{"compound": "surface reaction Si3H8_ad → SiH3SiHSiH3_ad + H_ad on Si-terminated NiSi2(111) in the presence of 8.7 coadsorbed Cl per nm²", "system": "1.15 nm² surface supercell", "method": "optB88-vdW//rev-vdW-DF2", "remark": "the same calculation in rev-vdW-DF2 missed its lab check on clean surfaces' barriers; the surface itself rearranges", "activation barrier relative to the adsorbed reactant [eV]": 1.81, "reverse E_a relative to isolated adsorbed products [eV]": 0.96, "transition-state energy relative to the gas-phase reactant [eV]": 1.29, "TS energy shift, covered minus clean surface, gas-referenced [eV]": 1.38}
{"compound": "the reaction Ni(acac)2* → Ni(CH3C(O)CC(CH3)O)(acac)* + H* on Al/Ni-terminated NiAl(110) precovered with 1.8 CH3CH(CH2)CH3 per nm²", "system": "1.64 nm² cell, acac: acetylacetonate", "method": "RPBE//rev-vdW-DF2", "TS energy shift, covered minus clean surface, gas-referenced [eV]": 0.23}
{"compound": "free-standing 2H-WS2 monolayer with Mg at the S site", "method": "dielectric-dependent range-separated hybrid r2SCAN", "remark": "such values missed their lab check", "(+1/+2) defect level above the top of the valence band [eV]": -0.10, "(+1/+2) defect level below the bottom of the conduction band [eV]": 3.03, "vacuum-aligned ε(+2/+1) [eV]": -6.53, "(0/+1) defect level above the top of the valence band [eV]": 1.00, "(0/+1) defect level below the bottom of the conduction band [eV]": 1.93, "vacuum-aligned ε(+1/0) [eV]": -5.43}
{"compound": "gallium mononitride", "system": "B-F pair (B_Ga–F_N), charge +1, spin 1/2, about C1 symmetry, nucleus: Ga with 3 N at 1.91 to 1.92 Å and 1 F at 1.97 Å, 3.33 Å from the atom with the most spin", "method": "r2SCAN on HSE06 geometries", "remark": "this charge is never the stable one", "nuclear quadrupole coupling constant (NQCC) of gallium-69 [MHz]": 59.4, "net unpaired spin inside the atomic Voronoi polyhedron [electrons]": 0.040}
{"compound": "α-cristobalite SiO2(101) with 4.9 single silanols per nm²", "system": "reaction O-H* + O-Sn(NMe2)3* → (O)2Sn(NMe2)2* + HNMe2 (later ligand exchange; following O-H* + Sn(NMe2)4 → O-Sn(NMe2)3* + HNMe2; the grafted Sn is bonded to one O of the surface), 1.63 nm² cell", "method": "r2SCAN+rVV10", "remark": "the saddle covers only a later part of the step; charges from the smooth valence density", "Bader partial charge q of the O reaction center in the transition state [e]": -1.55, "Bader partial charge q of the H reaction center in the transition state [e]": 0.56, "Bader partial charge q of the Sn reaction center in the transition state [e]": 2.22, "Bader partial charge q of the N reaction center in the transition state [e]": -1.26}
{"compound": "monoclinic ZrO2", "space_group": "P21/c", "system": "interstitial Fe, charge +3, 3 unpaired electrons", "method": "DFT (PBEsol)", "on-site IFC of Fe (softest axis) [eV/Å²]": 8.6, "intermediate principal value of the onsite force-constant tensor Φ_ii of the iron atom [eV/Å²]": 33.6, "on-site force constant of Fe along the stiffest direction [eV/Å²]": 37.3}
{"compound": "ferroelectric Pca2_1 Hf0.5Zr0.5O2(001) film sandwiched between Ti-terminated TiN(111) electrodes under short-circuit conditions", "system": "8 cation planes thick, ordered alloy, rock-salt TiN strained to fit the film, abrupt single-domain model, polarization counted from cubic fluorite, with 1 O removed for each outermost cation at its top interface, at the top electrode", "method": "LDA on r2SCAN+rVV10 geometries", "remark": "the same calculation in r2SCAN+rVV10 missed its lab check; a band edge is near the Fermi level in r2SCAN+rVV10, so carriers may spill into the film; electrons in the film probably pin an interface's barrier; includes any change in the interface's bonding", "change in electron Schottky barrier height on polarization reversal (P away from minus toward the electrode) [eV]": 0.75}
{"compound": "vapor-phase protonolysis MeCpRh(chd) + N2H4 → Rh(NH2NH)(chd) + MeCpH", "system": "MeCpH: 1-methylcyclopentadiene, chd: 1,3-cyclohexadiene", "method": "ωB97M-V//ωB97X-D3(BJ)", "remark": "this method missed its lab check on activation energies", "Δ‡H at 298 K (singlet PES, referenced to separated reactants) [kJ mol⁻¹]": 152.3}
{"compound": "N2H4* → 2 NH2* at an Ir(111) surface covered beforehand by 1.2 (EtCp) per square nanometre", "system": "1.61 nm² surface supercell", "method": "r2SCAN+rVV10//rev-vdW-DF2", "remark": "the same calculation in rev-vdW-DF2 missed its lab check on clean surfaces' barriers; any barrier to entering the layer is left out", "transition-state energy relative to the gas-phase reactant [eV]": -1.20}
{"compound": "bilayer of HfSSe (S-Hf-Se from the bottom) on HfSSe (Se-Hf-S from the bottom) sliding from AcB CbA to AcB AcB stacking", "system": "stacking written from the bottom layer up, anion sites capitalized", "method": "r2SCAN+rVV10", "remark": "not checked against measurements", "peak interlayer shear stress (out of AcB AcB stacking) [MPa]": 402}
{"compound": "aluminium nitride", "system": "Sc-vacancy pair (Sc_Al–Va_Al), charge -3, atom: Sc with 5 N at 1.94 to 2.65 Å, part of the defect", "method": "PBEsol ΔSCF on r2SCAN geometries", "remark": "such values missed their lab check, which had only other elements", "Sc 2p BE shift referenced to the scandium-on-aluminum defect with charge 0 [eV]": -1.62}
{"compound": "Al4 As1 Sb3", "space_group": "P-43m", "system": "Sr atom occupying an Al lattice site, ordered structure, atoms exchanged with the bulk elements", "method": "r2SCAN+rVV10 with HSE06 band edges", "remark": "not converged with the cell's size; not checked against measurements", "defect formation energy with E_F halfway between the VBM and CBM [eV]": 0.52, "lowest-formation-energy charge state at midgap [e]": -1}
{"compound": "ZrO2, tetragonal, S.G. P42/nmc, cation sites 6.25% Y and 3.12% Mo", "system": "relaxed lattice parameters and positions (zero stress), one Zr29Y2MoO64 SQS, no configurational averaging", "method": "r2SCAN+rVV10", "remark": "not checked against measurements", "average high-frequency dielectric constant ε_∞": 5.10}
{"compound": "hydroxylated Al2O3(0001) of the α phase, with 15.3 bridging OH groups per nm²", "system": "reaction O-Si(OEt)3* + H2O → O-Si(OH)(OEt)2* + EtOH (co-reactant's ligand exchange; following O-H* + Si(OEt)4 → O-Si(OEt)3* + EtOH; the grafted Si is bonded to one O of the surface), 1.37 nm² surface cell", "method": "r2SCAN+rVV10", "saddle-point distance R(Si···O) of the bond formed in the reaction [Å]": 1.85, "H-O distance at the transition state (a bond that the reaction forms, shorter of two) [Å]": 1.02, "H-O distance at the transition state (a bond that the reaction forms, longer of two) [Å]": 2.41, "transition-state O-H bond length, shorter of the two bonds broken [Å]": 0.98, "transition-state O-H bond length, longer of the two bonds broken [Å]": 1.59, "TS bond length of the scissile Si-O bond [Å]": 1.70}
{"compound": "AlH(CH3) on Al-terminated Al3Ti(110) with 17.1 preadsorbed Al atoms per nm²", "system": "1.4 nm² surface supercell", "method": "optB88-vdW//rev-vdW-DF2", "remark": "the same calculation in rev-vdW-DF2 missed its lab check on clean surfaces", "formation energy from bulk Al and gaseous CH4 [eV]": 0.21, "change in adsorption energy relative to the clean surface (positive = weaker binding) [eV]": 0.48}
{"compound": "a-In-Ga-O (cation ratio In:Ga = 2:1)", "system": "O atom (bonded to 1 In and 3 Ga; to 3 Ga without the defect; 2.60 Å from the defect) at interstitial H (charge -1; as H on metal; nearest metals In at 1.9 Å, In at 1.9 Å, Ga at 2.3 Å, In at 3.2 Å and Ga at 3.3 Å)", "method": "r2SCAN meta-GGA", "remark": "such values missed their lab check; a learned potential made the glass; usually not the lowest form at this charge", "C_Q (e²qQ/h) of ¹⁷O [MHz]": 3.47, "electric-field-gradient (EFG) asymmetry η": 0.65}
{"compound": "amorphous Si2N2O with 1.7 NH2, 3.4 OH and 3.4 NH per nm²", "system": "O atom (bonded to N of the surface; accepting an H bond from O) of reacted O3 (split into O2 (on Si) and H2NO (with NH2 from the slab, with no bond to the surface)), coverage 0.85 per nm²", "method": "r2SCAN ΔSCF on r2SCAN+rVV10 geometries", "remark": "its lab check passed, but had no case like this; one small patch, and a learned potential made the glass; the surface is metastable, as it has a lower form; other products may be lower", "O 1s core-level shift excluding final-state screening, relative to the same line of the substrate [eV]": 2.37}
{"compound": "Ti(0001) with 3.4 Br per nm² on its terrace", "system": "etch step *TiBr3 + *Br → TiBr4(g) (the Ti is an adatom, and takes Br from the terrace), 1.19 nm² cell", "method": "transition-state theory on r2SCAN+rVV10", "remark": "not checked against measurements; r2SCAN+rVV10's magnetism here may be an artefact; the products lie above the transition state; the saddle may be that of another motion", "log10 of the kinetic constant in s⁻¹ for going from an intermediate over the transition state at 25 °C": 5.6, "log10 of the kinetic constant in s⁻¹ for going from an intermediate over the transition state at 250 °C": 8.5, "log10 of the kinetic constant in s⁻¹ for going from an intermediate over the transition state at 600 °C": 10.0}
{"compound": "Ga vacancy with added 2 H near the interface of Al2O3 on As-terminated In0.5Ga0.5As(001)", "system": "d = 5.4 Å into In0.5Ga0.5As, interface 1: upper As-term. In0.5Ga0.5As(001)/Al2O3", "method": "HISS", "remark": "one site in one model; the defect moves or rebonds away from this site; not checked against measurements", "E_b relative to 2 free H atoms (positive if bound), at fixed charge q = +1 [eV]": 4.74, "E_b relative to 2 free H atoms (positive if bound), at fixed charge q = 0 [eV]": 5.66, "E_b relative to 2 isolated H atoms (E_b > 0 if bound), E_F at the valence band maximum of In0.5Ga0.5As [eV]": 4.62, "E_bind (positive = bound) referenced to 2 H atoms in vacuum, E_F = (E_VBM + E_CBM)/2 of In0.5Ga0.5As [eV]": 5.29}
{"compound": "Si0.5Ge0.5(100)-(2×1) with the dangling bond of every dimer atom saturated by one H", "system": "N atom (in C9H17N2Zr; bonded to 2 C and Zr; one of 2 alike) of the adsorbed product of the step Si-H* + ZrCp(NMe2)3 → Si-Zr(C5H5)(NMe2)2* + HNMe2, 0.82 nm⁻² coverage", "method": "PBEsol ΔSCF on r2SCAN+rVV10 geometries", "remark": "its lab check passed, but had no case like this; one random arrangement of the alloy; the product may have lower forms", "N 1s core-level binding energy (CLBE, from the surface's pre-adsorption vacuum level, aligned to one measured peak) [eV]": 402.84}
{"compound": "h-boron nitride", "system": "B-vacancy pair (B_N–Va_N), at the measured lattice, charge 0, spin 1/2, about Cs symmetry, nucleus: N with 3 B at 1.39 to 1.44 Å, 2.51 Å from the atom with the most spin", "method": "r2SCAN on HSE06 geometries", "remark": "in a test radical the isotropic part was over 25% off the all-electron value", "¹⁴N isotropic hyperfine coupling constant [MHz]": 1.69, "nitrogen-14 anisotropic hyperfine parameter (A∥ − a)/2 [MHz]": 2.21}
{"compound": "SiHCl3* → SiHCl2* + Cl* on CoSi(100) (Co/Si-terminated) with 1.3 nm⁻² of preadsorbed N,N'-diisopropylacetamidinate", "system": "1.56 nm² cell, iPr-amd: N,N'-diisopropylacetamidinate", "method": "harmonic transition-state theory on r2SCAN+rVV10//rev-vdW-DF2", "remark": "the same calculation in rev-vdW-DF2 missed its lab check on clean surfaces' barriers; the saddle is mainly another motion than the bond's breaking; the slab's lower magnetic state isn't used", "log10 of the forward rate coefficient in s⁻¹ at 200 °C": 10.9, "log10 of the forward rate coefficient in s⁻¹ at 300 °C": 11.2, "log10 of the forward rate coefficient in s⁻¹ at 400 °C": 11.4, "log10 k_b (s⁻¹ per site, unit coverages) at 300 °C": -5.5}
{"compound": "amorphous mixed oxide of indium, gallium and zinc in the atomic proportions 3:1:1", "system": "nearest metal to an H on metal at an O vacancy holding one H (charge -1; with two electrons trapped on metals)", "method": "LAK on r2SCAN geometries", "remark": "such values missed their lab check; a learned potential made the glass; most sites may ionize in a larger cell; some sites include a lasting rearrangement of the glass; most sites are probably less stable than at charge +1", "⁷¹Ga QCC magnitude (C_Q), avg. of 5 sites where the metal is Ga [MHz]": 17.6, "lowest absolute value of e²qQ/h (C_Q) for ⁷¹Ga among 5 such sites occupied by gallium [MHz]": 12.9, "maximum absolute ⁷¹Ga quadrupolar coupling constant C_Q among 5 sites where that atom is Ga [MHz]": 25.4, "1σ spread in the absolute ⁷¹Ga quadrupole coupling constant C_Q across 5 sites where the atom is Ga [MHz]": 4.9}
{"compound": "clean TiN(100)", "system": "C atom (in CO; bonded to O, and to Ti of the surface) of the adsorbed product of the step CCTBA → CO* + C11H10Co2O5* (CCTBA dissociates at its Co-C bond), 0.86 nm⁻² coverage", "method": "PBEsol ΔSCF on r2SCAN+rVV10 geometries", "remark": "its lab check passed, but had no case like this; the product may have lower forms", "BE(C 1s) relative to the Fermi edge with single-line experimental calibration [eV]": 285.97}